DFT results

Task: estimate the HSE06 ΔSCF on r2SCAN+rVV10 geometries result for a surface Si atom (bonded to 3 Si, and to Mo of the adsorbate; 0.1 Å above the adsorbate-free surface's top heavy atom) beside the adsorbed product of the step Si-H* + Mo(NtBu)2(NMe2)2 → Si-Mo(NtBu)2(NMe2)* + HNMe2 on Si(100)-(2×1) with two H atoms per dimer, one at each end (coverage 0.85 per nm²) (remark: its lab check passed, but had no case like this; the product may have lower forms).
Answer: Si 2p3/2 core-electron binding energy (CEBE) from the adsorbate-free substrate's vacuum level on a scale anchored to one measured line 103.80 eV and binding energy offset of the silicon 2p3/2 photoemission peak from the substrate's own peak -0.11 eV

Q: What does r2SCAN ΔSCF on r2SCAN+rVV10 geometries give for a surface Si atom (bonded to 3 O, and to O of the adsorbate; 1.0 Å below the adsorbate-free surface's top heavy atom) beside reacted benzaldehyde (inserted into a surface Si-O bond) on dried amorphous SiO2 surface with strained, exposed Si and a free OH density of 1.4 nm⁻² (coverage 0.69 per nm²) (remark: its lab check passed, but had no case like this; one small patch, and a learned potential made the glass; the surface is metastable, as it has a lower form; other products may be lower)?
A: The Si 2p3/2 core-electron binding energy (CEBE) from the adsorbate-free substrate's vacuum level on a scale anchored to one measured line is 108.69 eV, the binding energy offset of the silicon 2p3/2 photoemission peak from the substrate's own peak is -0.12 eV, the initial-state contribution to the Si 2p3/2 core-level shift relative to the substrate peak is -0.16 eV and the final-state contribution to the Si 2p3/2 core-level shift relative to the substrate peak is 0.04 eV.

Q: What does r2SCAN ΔSCF on r2SCAN+rVV10 geometries give for a Si atom (bonded to 2 H and 2 Cl, and to Ti and 2 Si of the surface) of intact adsorbed SiH2Cl2 on bare C54-TiSi2(001) (coverage 0.64 per nm²) (remark: its lab check passed, but had no case like this; the thin slab distorts; the surface is metastable, as it has a lower form; at best metastable, as a reacted form is lower)?
A: The EB(Si 2p3/2) (EF = 0, calibrated to one experimental line) is 101.03 eV, the binding energy offset of the silicon 2p3/2 photoemission peak from the substrate's own peak is 2.05 eV, the initial-state contribution to the Si 2p3/2 core-level shift relative to the substrate peak is 1.57 eV and the final-state contribution to the Si 2p3/2 core-level shift relative to the substrate peak is 0.48 eV.

Task: estimate the r2SCAN ΔSCF on r2SCAN+rVV10 geometries result for a Si atom (in Cl2Si; bonded to 2 Cl, and to Co and Si of the surface) of reacted SiHCl3 (split into Cl2Si (on Co and Si), H (on Si) and Cl (on Co and Si)) on (111)-oriented CoSi2 with a bare surface ending in the atomic planes Si, Co, Si (coverage 0.91 per nm²) (remark: its lab check passed, but had no case like this; other products may be lower).
Answer: EB(Si 2p3/2) (EF = 0, calibrated to one experimental line) 101.26 eV, binding energy offset of the silicon 2p3/2 photoemission peak from the substrate's own peak 1.87 eV, initial-state contribution to the Si 2p3/2 core-level shift relative to the substrate peak 1.53 eV and final-state contribution to the Si 2p3/2 core-level shift relative to the substrate peak 0.34 eV